compound  space group  method  result
tetragonal NiPdGe  P4/nmm  r2SCAN  electrons per atom (filled shells, Ni 3d) 8.9; band centre from the Fermi level (filled shells, Ni 3d) -2.41 eV; electrons per atom (filled shells, Pd 4d) 9.3; band centre from the Fermi level (filled shells, Pd 4d) -3.81 eV; electrons per atom (filled shells, Ge 4s) 1.5; band centre from the Fermi level (filled shells, Ge 4s) -9.99 eV
trigonal RuIr$_2$  P$\bar{3}$m1  r2SCAN  electrons per atom (filled shells, Ru 4d) 7.1; band centre from the Fermi level (filled shells, Ru 4d) -3.33 eV; electrons per atom (filled shells, Ir 5d) 7.8; band centre from the Fermi level (filled shells, Ir 5d) -3.92 eV
orthorhombic Sc$_2$CoNiAl$_4$  Amm2  r2SCAN  electrons per atom (filled shells, Sc 3d) 1.8; band centre from the Fermi level (filled shells, Sc 3d) -1.88 eV; electrons per atom (filled shells, Co 3d) 8.1; band centre from the Fermi level (filled shells, Co 3d) -1.48 eV; electrons per atom (filled shells, Ni 3d) 8.9; band centre from the Fermi level (filled shells, Ni 3d) -2.25 eV
orthorhombic CaAuScTe$_3$  Cmcm  r2SCAN+rVV10  electrons per atom (filled shells, Te 5p) 4.8; band centre from the valence band top (filled shells, Te 5p) -3.12 eV
paraelectric dipotassium selenate  -  r2SCAN  electrons per atom (filled shells, K 3p) 6.0; band centre from the valence band top (filled shells, K 3p) -10.97 eV; electrons per atom (filled shells, Se 4p) 1.4; band centre from the valence band top (filled shells, Se 4p) -4.79 eV; electrons per atom (filled shells, O 2p) 5.0; band centre from the valence band top (filled shells, O 2p) -1.71 eV
tetragonal CH$_2$N$_4$O  P4$_1$2$_1$2  r2SCAN+rVV10  electrons per atom (filled shells, C 2p) 1.9; band centre from the valence band top (filled shells, C 2p) -6.49 eV; electrons per atom (filled shells, H 1s) 0.5; band centre from the valence band top (filled shells, H 1s) -8.67 eV; electrons per atom (filled shells, O 2p) 4.7; band centre from the valence band top (filled shells, O 2p) -3.01 eV
InSnCl3  R-3  r2SCAN+rVV10  electrons per atom (filled shells, Cl 3p) 5.4; band centre from the valence band top (filled shells, Cl 3p) -2.96 eV
Y4AlGe8  Pmm2  r2SCAN  electrons per atom (filled shells, Y 4d) 2.2; band centre from the Fermi level (filled shells, Y 4d) -2.73 eV; electrons per atom (filled shells, Al 3p) 2.0; band centre from the Fermi level (filled shells, Al 3p) -5.71 eV; electrons per atom (filled shells, Ge 4s) 1.4; band centre from the Fermi level (filled shells, Ge 4s) -8.45 eV
triclinic C$_9$H$_{10}$N$_4$O$_2$  P$\bar{1}$  r2SCAN+rVV10  electrons per atom (filled shells, N 2p) 3.1; band centre from the valence band top (filled shells, N 2p) -4.66 eV
tetragonal Y$_3$TiGa$_{12}$  P4/mmm  r2SCAN  electrons per atom (filled shells, Ga 4p) 1.9; band centre from the Fermi level (filled shells, Ga 4p) -3.54 eV
triclinic C$_2$H$_{12}$F$_6$N$_6$Zr  P$\bar{1}$  r2SCAN+rVV10  electrons per atom (filled shells, Zr 4d) 1.5; band centre from the valence band top (filled shells, Zr 4d) -4.28 eV; electrons per atom (filled shells, C 2p) 1.8; band centre from the valence band top (filled shells, C 2p) -5.97 eV; electrons per atom (filled shells, N 2p) 4.2; band centre from the valence band top (filled shells, N 2p) -4.79 eV
monoclinic Sr$_2$YSbO$_6$  P2$_1$/c  r2SCAN  electrons per atom (filled shells, O 2p) 5.1; band centre from the valence band top (filled shells, O 2p) -1.48 eV
orthorhombic Nb$_2$Au  Fmmm  r2SCAN  electrons per atom (filled shells, Nb 4d) 4.3; band centre from the Fermi level (filled shells, Nb 4d) -1.97 eV; electrons per atom (filled shells, Au 5d) 9.5; band centre from the Fermi level (filled shells, Au 5d) -5.27 eV
SrMg4Ga  Cmcm  r2SCAN  electrons per atom (filled shells, Ga 4s) 1.7; band centre from the Fermi level (filled shells, Ga 4s) -6.25 eV; electrons per atom (filled shells, Ga 4p) 3.9; band centre from the Fermi level (filled shells, Ga 4p) -1.94 eV
hexagonal Ru$_3$Zn  P$\bar{6}$m2  r2SCAN  electrons per atom (filled shells, Ru 4d) 7.2; band centre from the Fermi level (filled shells, Ru 4d) -3.24 eV; electrons per atom (filled shells, Zn 3d) 10; band centre from the Fermi level (filled shells, Zn 3d) -7.44 eV
monoclinic CrTe$_2$I  C2/m  r2SCAN+rVV10  electrons per atom (filled shells, Cr 3d) 4.8; band centre from the valence band top (filled shells, Cr 3d) -2.13 eV; electrons per atom (filled shells, Te 5s) 1.9; band centre from the valence band top (filled shells, Te 5s) -11.24 eV; electrons per atom (filled shells, Te 5p) 4.2; band centre from the valence band top (filled shells, Te 5p) -2.92 eV
tetragonal Ho$_5$Ga$_3$  P4/ncc  r2SCAN  electrons per atom (filled shells, Ho 5d) 2.0; band centre from the Fermi level (filled shells, Ho 5d) -1.64 eV; electrons per atom (filled shells, Ga 4s) 1.1; band centre from the Fermi level (filled shells, Ga 4s) -6.32 eV; electrons per atom (filled shells, Ga 4p) 2.5; band centre from the Fermi level (filled shells, Ga 4p) -1.73 eV
rhombohedral K$_4$CdP$_2$  R$\bar{3}$m  r2SCAN+rVV10  electrons per atom (filled shells, K 3p) 6.0; band centre from the valence band top (filled shells, K 3p) -14.33 eV; electrons per atom (filled shells, Cd 4d) 9.9; band centre from the valence band top (filled shells, Cd 4d) -8.41 eV; electrons per atom (filled shells, P 3p) 4.7; band centre from the valence band top (filled shells, P 3p) -0.77 eV
Ac2O2Te  I4/mmm  r2SCAN  electrons per atom (filled shells, Ac 6d) 1.3; band centre from the valence band top (filled shells, Ac 6d) -2.87 eV; electrons per atom (filled shells, Ac 5f) 0.4; band centre from the valence band top (filled shells, Ac 5f) -2.35 eV; electrons per atom (filled shells, O 2p) 4.6; band centre from the valence band top (filled shells, O 2p) -2.87 eV
monoclinic CaLaMn$_2$O$_6$  P2$_1$/m  r2SCAN+U  electrons per atom (filled shells, La 5d) 1.2; band centre from the Fermi level (filled shells, La 5d) -4.04 eV; electrons per atom (filled shells, La 4f) 0.2; band centre from the Fermi level (filled shells, La 4f) -3.02 eV; electrons per atom (filled shells, Mn 3d) 4.8; band centre from the Fermi level (filled shells, Mn 3d) -4.57 eV
triclinic CuNiP$_2$O$_7$  P$\bar{1}$  r2SCAN+U  electrons per atom (filled shells, Cu 3d) 9.2; band centre from the valence band top (filled shells, Cu 3d) -3.20 eV; electrons per atom (filled shells, Ni 3d) 8.2; band centre from the valence band top (filled shells, Ni 3d) -2.16 eV; electrons per atom (filled shells, P 3p) 1.1; band centre from the valence band top (filled shells, P 3p) -5.67 eV
triclinic C$_{13}$H$_{13}$F$_2$NO$_5$  P$\bar{1}$  r2SCAN+rVV10  electrons per atom (filled shells, N 2p) 1.9; band centre from the valence band top (filled shells, N 2p) -7.75 eV; electrons per atom (filled shells, F 2p) 5.2; band centre from the valence band top (filled shells, F 2p) -5.76 eV
orthorhombic TiMn$_6$Al$_6$  Imm2  r2SCAN  electrons per atom (filled shells, Ti 3d) 2.9; band centre from the Fermi level (filled shells, Ti 3d) -1.55 eV; electrons per atom (filled shells, Mn 3d) 5.8; band centre from the Fermi level (filled shells, Mn 3d) -2.74 eV; electrons per atom (filled shells, Al 3p) 2.4; band centre from the Fermi level (filled shells, Al 3p) -3.40 eV
monoclinic MgRh$_6$B$_5$  C2/m  r2SCAN  electrons per atom (filled shells, Rh 4d) 8.2; band centre from the Fermi level (filled shells, Rh 4d) -3.35 eV; electrons per atom (filled shells, B 2p) 2.4; band centre from the Fermi level (filled shells, B 2p) -4.60 eV